DFT results

Task: estimate the hybrid DFT (HSE06) result for NaLiSO4 (I-4).
Answer: calculated least direct gap 8.28 eV

Q: What does DFT-PBEsol give for LiSr2Mg7P2 (P4/nmm)?
A: The volume is 22 Å³/atom.

Experimentally, Sb2OS2 (kermesite, P-1) has a density of 4.68 g/cm³ (specific gravity).
Q: What does r2SCAN+D4 give for antimony oxysulfide (P2₁/c)?
A: The density is 4.93 g/cm³.

Q: What does DFT (r2SCAN) give for BaLaAlO₄ (I4mm)?
A: The magnetic moment is 0.0 μB/atom.